Calculated properties

We ran r²SCAN on a learned potential's paths on vacancy-mediated aluminum self-diffusion in GaAlP₂ in P4̄m2 (ion charge: 3, path: the easiest that leads in all three directions) and found that its migration barrier in all three directions by its own sites alone is 3.32 eV.